Calculated properties

At the r2SCAN level, Ca3Al2S6 (R3) shows a lowest optical phonon at the zone centre (negative if imaginary) of 55.01 cm⁻¹, a mean electronic relative permittivity of 4.166, a long-wavelength refractive index (mean over directions) of 2.041 and a birefringence (extraordinary less ordinary index) of -0.025.
At the HSE06+D3(BJ) level, HfSn2S6 (R-3) (at p = 1.5 GPa) shows a lowest optical phonon at the zone centre (negative if imaginary) of 39.42 cm⁻¹.